DFT results

Ca₂AgCuP₂ (No. 187) by PET-MAD-S 1.6 (machine-learned potential) -> volume 19.7 Å³ per atom